Calculated properties

r2SCAN+rVV10 gives a bilayer of H-WSTe (Te-W-S from the bottom) on WSe2 sliding from AbA BaB to AbA CbC stacking (sites lettered from the bottom, anions in capitals, strained to a common lattice) (remark: not checked against measurements) an interlayer E_b (AbA BaB) of 22.91 meV Å⁻², a barrier to interlayer sliding (initial stacking AbA BaB) of 34.95 meV per unit cell, a sliding energy barrier per unit area from AbA BaB stacking of 3.649 meV Å⁻², an energy barrier to leaving the AbA CbC stacking order by sliding of 1.12 meV per unit cell and an ideal interlayer shear strength for sliding from AbA BaB stacking of 681 MPa.
r²SCAN predicts that C on B's site next to C on B's site in BN in F-43m (charge +1, Cs symmetry, atom: the defect's C with the longer distance to its nearest N, with 3 N as neighbours) has an ω_E (stiffest axis, all other atoms clamped) of 1013 cm^-1, a second-highest vibrational wavenumber from the single-atom partial Hessian (all other atoms frozen) of 1005 cm^-1 and a single-atom vibrational frequency in the softest direction with all other atoms frozen of 646 cm^-1.